* Co2Ag3Al3 in P4/mmm, pressurized to 2.5 GPa: GGA-PBEsol calculated VBM–CBM gap 0.00 eV
* ZrMnIr in Imma, under biaxial strain of +1.5% in the (001) plane: GGA-PBEsol calculated VBM–CBM gap 0.00 eV
* Ta5Au7 in C2/m: r²SCAN calculated VBM–CBM gap 0.00 eV
* CuAgSb2S4 in Pmn2_1: B3LYP calculated VBM–CBM gap 2.05 eV
* silver zinc tin sulfide in P-42c: HSE calculated VBM–CBM gap 1.50 eV
* Co8P8Te5Se3 in P1, -3% biaxial strain in the (001) plane: GW (G0W0 from PBEsol) calculated VBM–CBM gap 0.84 eV
* Pb4SnSe2Te3 in R-3m, under biaxial strain of +0.75% in the (0001) plane: GW (G0W0 from r²SCAN) calculated VBM–CBM gap 0.58 eV
* Ir2Rh4Al3Cd3 in Pmmm, using the Ir2Rh4Al3Ga3 cell parameters: HSE calculated VBM–CBM gap 0.00 eV
* ZrTi3B2 in P1, P1 configuration, 46% heteroatomic pairs: HSE calculated VBM–CBM gap 0.00 eV
* Cs5AgO2Te in P4/mmm: GW (G0W0 from HSE06) calculated VBM–CBM gap 2.48 eV
* β-berlinite (aluminum phosphate), under biaxial strain of +2% in the (0001) plane: HSE06@PBE calculated VBM–CBM gap 7.39 eV [experimental value: unstrained AlPO4 (phase not stated): optical gap 8.1 eV]
* Co6NiTa2V2 in P3m1: HSE calculated VBM–CBM gap 0.00 eV
* CaLaYCu6 in P6/mmm: HSE calculated VBM–CBM gap 0.00 eV
* carbonyl sulfide in R3m, pressurized to 4.5 GPa: HSE06+D3 calculated VBM–CBM gap 5.45 eV
* LaCoAuGa2 in P4/nmm: HSE calculated VBM–CBM gap 0.00 eV
* Li4Sr4Bi3Sb in I4mm, uniaxial strain ε = -0.75% along [100]: evGW0@r²SCAN calculated VBM–CBM gap 1.39 eV
* CH7N3O3 in P2_1/c: r²SCAN calculated VBM–CBM gap 4.02 eV
* Cu3AsS4 in P-43m, under biaxial strain of +1% in the (111) plane: HSE calculated VBM–CBM gap 0.00 eV [experimental value: unstrained Cu3AsS4 (enargite, Pmn21): band gap 1.28 eV]
* Ba6Zn2HgIn3 in Immm, sheared by +2.25% between the [010] and [100] axes: rev-vdW-DF2 calculated VBM–CBM gap 0.00 eV
* MgHgTe2 in Pmn2_1, uniaxial strain ε = +0.75% along [010]: TPSSh calculated VBM–CBM gap 1.27 eV
* Rb2GeBr3Cl2I in Cm: r²SCAN calculated VBM–CBM gap 0.69 eV
* SnSc2Se4 in R-3m: TPSSh calculated VBM–CBM gap 1.25 eV
* Hg2Cd4S2Te3Se in Cm, using the Hg2Zn4S2Te3Se cell parameters: HSE (remark: doubtful: a control may not isolate what it is meant to, or may not be quite as described) calculated VBM–CBM gap 0.47 eV
* SnSTe in P2_1/m: HSE calculated VBM–CBM gap 0.00 eV
* LuCuP2 in P4/nmm: GGA-PBEsol calculated VBM–CBM gap 0.00 eV
* Pb2Cd6S7Se in P3m1: HSE calculated VBM–CBM gap 1.87 eV
* Cu5Zn2Ga in I4/mmm, uniaxial strain ε = +3.6% along [110]: vdW-DF calculated VBM–CBM gap 0.00 eV
* carbon dioxide in P4_2/mnm, pressurized to 1.5 GPa: r²SCAN0 calculated VBM–CBM gap 9.60 eV
* ZrHfMoN3 in I4mm: GGA-PBEsol calculated VBM–CBM gap 0.00 eV
* TiTaCo4Ag2 in P-4m2: PBEsol+DMFT calculated VBM–CBM gap 0.00 eV
* Co4Al3Ge in P4/mmm, pressurized to 10 GPa: HSE calculated VBM–CBM gap 0.00 eV
* pilsenite (Bi4Te3) in R-3m: GGA-PBEsol calculated VBM–CBM gap 0.00 eV